First-principles data

* GeO [P212121], O interstitial: the study of a defect (r2SCAN, against HSE06's band edges) E_form (mid-gap Fermi level, growth conditions favoring the defect) 0.78 eV, interstitial E_f at EF = Eg/2 (elemental chemical potential) -1.95 eV
* Ga2SeSi [I-42d], B interstitial: the study of a defect (r2SCAN, against HSE06's band edges) E_form (mid-gap Fermi level, growth conditions favoring the defect) 3.39 eV, interstitial E_f at EF = Eg/2 (elemental chemical potential) 3.34 eV
* BaO4Sn3 [P-62c], B interstitial: the study of a defect (r2SCAN, against HSE06's band edges) E_form (mid-gap Fermi level, growth conditions favoring the defect) 3.59 eV, interstitial E_f at EF = Eg/2 (elemental chemical potential) 0.90 eV
* TeZn [P6422], Li interstitial: the study of a defect (r2SCAN+rVV10, against HSE06's band edges) E_form (mid-gap Fermi level, growth conditions favoring the defect) 0.89 eV, interstitial E_f at EF = Eg/2 (elemental chemical potential) -0.49 eV